At the DFT (PBEsol) level, NbVC₂ (space group Imma, no. 74) shows a density of states within about 0.4 eV of the Fermi energy of 0.467 states/eV per atom and an E − E(R-3m ordering) of 19.91 meV/atom.

According to PBE+D3(BJ), VW₃S₅Se₃ (space group P3m1, no. 156) has a density of states within about 0.4 eV of the Fermi energy of 0.155 states/eV per atom, a spin polarization P close to the Fermi level of -20.73 % and a largest on-site spin moment of 0.720 Bohr magnetons.